RPBE predicts that the (201) surface plane of tetragonal Ti$_2$ReGa$_5$ (space group P4/mmm) has a H adsorption energy (RPBE) of -0.42 eV.
RPBE predicts that the (010) surface plane of orthorhombic Mn$_5$GaN$_2$ (space group Cmmm) (slab: large) has a H adsorption energy (RPBE) of -0.13 eV, a N adsorption energy (RPBE) of -0.42 eV and a RPBE adsorption energy difference E$_{ads}$(H) − E$_{ads}$(N) of 0.29 eV.